* Sc3CoIn3Ge2 (P31m, #157), substitutional As on the Ge site, 1 out of 6: DFT (r2SCAN) substitution energy -0.21 eV
* Chevrel-phase Mo3Se4, substitutional B on the Se site (3-fold site), 1 out of 16: DFT-PBEsol substitution energy 3.48 eV
* SbTe (P-3m1, #164), substitutional Pt on the Sb site (site 3 of 3), 1 out of 18: HSE06+D3(BJ) (remark: doubtful: it includes the strain energy of another functional's geometry) substitution energy 0.20 eV
* Ca3GeS4 (Pmm2, #25), substitutional Te on the S site (next to 2 Ca and 4 Ge), 1 out of 16: MACE-MPA-0 (machine-learned potential) substitution energy 0.80 eV
* Cr3Si-type Ti3Pt, substitutional vanadium on the Pt site, 1 out of 8: DFT (r2SCAN) substitution energy 3.46 eV
* Mo7Ag (C2/m, #12), substitutional Li on the Ag site, 1 out of 4: DFT-PBEsol substitution energy -0.48 eV
* 6R-TaS2 (R3m, #160), substitutional I on the S site (site 4 of 4), 1 out of 16: rVV10 substitution energy 1.06 eV
* Ca4BiTe2Br (I4/mmm, #139), substitutional I on the Te site, 1 out of 10: MACE-MPA-0+D3(BJ) (machine-learned potential) substitution energy 0.26 eV